{"formula": "AgInP2Se6", "sg": "P-31c", "case": "hole transport", "xc": "r2SCAN + SOC", "remark": "The undoped crystal's own electrons and holes change the coefficient by 10 μV/K or more up to 10¹⁹ per cm³ at 900 K, and the second set's often at heavier doping and lower temperature too. Those values hang on the gap, and on giving electrons and holes the same relaxation time. r2SCAN usually makes a gap too narrow. HSE06 gives these bands a gap of 1.42 eV", "thermoelectric power at 600 K and a carrier density of 1e+18 cm⁻³ [μV/K]": 733, "thermoelectric power at 600 K and a carrier density of 1e+19 cm⁻³ [μV/K]": 536, "thermoelectric power at 600 K and a carrier density of 1e+20 cm⁻³ [μV/K]": 339, "thermoelectric power at 600 K and a carrier density of 1e+21 cm⁻³ [μV/K]": 152}
{"formula": "laurionite-type barium hydroxide iodide", "case": "free carriers (electrons)", "xc": "HSE06 + SOC", "thermoelectric power at 600 K and a carrier density of 1e+18 cm⁻³ [μV/K]": -518, "thermoelectric power at 600 K and a carrier density of 1e+19 cm⁻³ [μV/K]": -327, "thermoelectric power at 600 K and a carrier density of 1e+20 cm⁻³ [μV/K]": -169, "thermoelectric power at 600 K and a carrier density of 1e+21 cm⁻³ [μV/K]": -59}
{"formula": "BaAuScSe3", "sg": "P21/m", "case": "electrons", "xc": "HSE06 + SOC", "thermoelectric power at 600 K and a carrier density of 1e+18 cm⁻³ [μV/K]": -545, "thermoelectric power at 600 K and a carrier density of 1e+19 cm⁻³ [μV/K]": -348, "thermoelectric power at 600 K and a carrier density of 1e+20 cm⁻³ [μV/K]": -154, "thermoelectric power at 600 K and a carrier density of 1e+21 cm⁻³ [μV/K]": -36}
{"formula": "KNbF6 (potassium hexafluoroniobate)", "sg": "P42/mcm", "case": "hole transport", "xc": "HSE06 + SOC", "remark": "The holes are so heavy that they may hop rather than move in bands, which the calculation assumes", "thermoelectric power at 600 K and a carrier density of 1e+18 cm⁻³ [μV/K]": 870, "thermoelectric power at 600 K and a carrier density of 1e+19 cm⁻³ [μV/K]": 672, "thermoelectric power at 600 K and a carrier density of 1e+20 cm⁻³ [μV/K]": 473, "thermoelectric power at 600 K and a carrier density of 1e+21 cm⁻³ [μV/K]": 278}
{"formula": "K2B12H12 (potassium dodecahydrododecaborate)", "sg": "Fm-3", "case": "free carriers (electrons)", "xc": "HSE06 + SOC", "thermoelectric power at 600 K and a carrier density of 1e+18 cm⁻³ [μV/K]": -514, "thermoelectric power at 600 K and a carrier density of 1e+19 cm⁻³ [μV/K]": -318, "thermoelectric power at 600 K and a carrier density of 1e+20 cm⁻³ [μV/K]": -139}
{"formula": "Ba2CaB6O12", "sg": "R-3", "case": "hole transport", "xc": "HSE06 + SOC", "thermoelectric power at 600 K and a carrier density of 1e+18 cm⁻³ [μV/K]": 763, "thermoelectric power at 600 K and a carrier density of 1e+19 cm⁻³ [μV/K]": 564, "thermoelectric power at 600 K and a carrier density of 1e+20 cm⁻³ [μV/K]": 365, "thermoelectric power at 600 K and a carrier density of 1e+21 cm⁻³ [μV/K]": 162}
{"formula": "PbTi2O6", "sg": "C2/m", "case": "free carriers (electrons)", "xc": "r2SCAN + SOC", "thermoelectric power at 600 K and a carrier density of 1e+18 cm⁻³ [μV/K]": -570, "thermoelectric power at 600 K and a carrier density of 1e+19 cm⁻³ [μV/K]": -373, "thermoelectric power at 600 K and a carrier density of 1e+20 cm⁻³ [μV/K]": -194, "thermoelectric power at 600 K and a carrier density of 1e+21 cm⁻³ [μV/K]": -76}
{"formula": "pyrite-type iron diselenide", "case": "hole transport", "xc": "HSE06 + SOC", "thermoelectric power at 600 K and a carrier density of 1e+18 cm⁻³ [μV/K]": 793, "thermoelectric power at 600 K and a carrier density of 1e+19 cm⁻³ [μV/K]": 595, "thermoelectric power at 600 K and a carrier density of 1e+20 cm⁻³ [μV/K]": 398, "thermoelectric power at 600 K and a carrier density of 1e+21 cm⁻³ [μV/K]": 213}
{"formula": "Mg3Se2S", "sg": "Immm", "case": "free carriers (electrons)", "xc": "HSE06 + SOC", "thermoelectric power at 600 K and a carrier density of 1e+18 cm⁻³ [μV/K]": -528, "thermoelectric power at 600 K and a carrier density of 1e+19 cm⁻³ [μV/K]": -332, "thermoelectric power at 600 K and a carrier density of 1e+20 cm⁻³ [μV/K]": -151, "thermoelectric power at 600 K and a carrier density of 1e+21 cm⁻³ [μV/K]": -42}
{"formula": "Y3CuGeSe7", "sg": "P63", "case": "electrons", "xc": "HSE06 + SOC", "thermoelectric power at 600 K and a carrier density of 1e+18 cm⁻³ [μV/K]": -564, "thermoelectric power at 600 K and a carrier density of 1e+19 cm⁻³ [μV/K]": -367, "thermoelectric power at 600 K and a carrier density of 1e+20 cm⁻³ [μV/K]": -185, "thermoelectric power at 600 K and a carrier density of 1e+21 cm⁻³ [μV/K]": -47}
{"formula": "BiCuOS (bismuth copper oxysulfide)", "sg": "P4/nmm", "case": "free carriers (electrons)", "xc": "HSE06 + SOC", "thermoelectric power at 600 K and a carrier density of 1e+18 cm⁻³ [μV/K]": -460, "thermoelectric power at 600 K and a carrier density of 1e+19 cm⁻³ [μV/K]": -272, "thermoelectric power at 600 K and a carrier density of 1e+20 cm⁻³ [μV/K]": -138}
{"formula": "BaV2O6 (barium metavanadate)", "sg": "C222", "case": "free carriers (electrons)", "xc": "r2SCAN + SOC", "thermoelectric power at 600 K and a carrier density of 1e+18 cm⁻³ [μV/K]": -759, "thermoelectric power at 600 K and a carrier density of 1e+19 cm⁻³ [μV/K]": -560, "thermoelectric power at 600 K and a carrier density of 1e+20 cm⁻³ [μV/K]": -363, "thermoelectric power at 600 K and a carrier density of 1e+21 cm⁻³ [μV/K]": -167}